{"formula": "LaCuW2O8", "sg": "P-1", "case": "(010) surface, ending in O over O, from the bulk band edges", "xc": "r²SCAN", "electron affinity (EA) [eV]": 3.99}
{"formula": "orthorhombic Ba4In2O7", "sg": "Cmcm, orthorhombic", "case": "(021) slab, top layer a half-occupied layer of In, then Ba, from the bulk band edges", "xc": "HSE06", "electron affinity (EA) [eV]": 0.77}
{"formula": "cryolite-type sodium hexafluorogallate", "case": "(10-1) slab, top layer F, then F, F and Na, from the bulk band edges", "xc": "HSE06", "electron affinity (EA) [eV]": 1.82}
{"formula": "Ba2La3Si3O12F", "sg": "P63/m", "case": "(11-21) surface, ending in F (out of LaOF) over half a plane of Ba2La4, O, O, 2 O, O, LaO (out of LaOF) and SiO2, from the bulk band edges", "xc": "r²SCAN", "electron affinity (EA) [eV]": -0.03}
{"formula": "Sr2Cu3O4Br2", "sg": "I4/mmm", "case": "(112) surface, ending in Sr over CuO2Br2, from the bulk band edges", "xc": "r²SCAN", "electron affinity (EA) [eV]": 3.66}
{"formula": "triclinic copper metavanadate (CuV2O6)", "sg": "P-1, triclinic", "case": "(101) slab, top layer O, then 2 O, from the bulk band edges", "xc": "HSE06", "electron affinity (EA) [eV]": 5.20}
{"formula": "CaBiVO5", "sg": "Pbca", "case": "(011) surface, ending in O over CaV, from the bulk band edges", "xc": "HSE06", "electron affinity (EA) [eV]": 2.27}
{"formula": "tetragonal Cu2InO4", "sg": "I41/a, tetragonal", "case": "(110) slab, top layer O, then 2 Cu, from the bulk band edges", "xc": "HSE06", "electron affinity (EA) [eV]": 5.77}